At the DD-PBE0 on HSE06 geometries level, the F_O-In_Hf complex in monoclinic HfO2 (charge -1, spin 1/2, on the O site with 3 Hf at a mean 2.08 Å, about C1 symmetry, nucleus: F with 2 Hf at 2.09 to 2.18 Å, 1 In at 2.28 Å and 1 O at 2.37 Å, part of the defect, 2.28 Å from the atom with the most spin) (remark: this charge is never the stable one) shows a ¹⁹F isotropic hyperfine interaction A_iso of 681 MHz, an anisotropic ¹⁹F hyperfine constant b (A∥ = a + 2b) of 41.3 MHz and a Voronoi spin population of the atom of 0.057 electrons.
According to r2SCAN on HSE06 geometries, F on O's site next to La on Zr's site in monoclinic ZrO2 (P21/c) (charge +1, spin 1/2, on the O site with 3 Zr at a mean 2.09 Å, about C1 symmetry, nucleus: F with 2 Zr at 2.10 to 2.25 Å and 1 La at 2.32 Å, part of the defect, 3.11 Å from the atom with the most spin) (remark: a lower, rearranged state exists; in a test radical the isotropic part was over 25% off the all-electron value) has a ¹⁹F isotropic hyperfine interaction A_iso of -0.54 MHz and an anisotropic ¹⁹F hyperfine constant b (A∥ = a + 2b) of 1.10 MHz.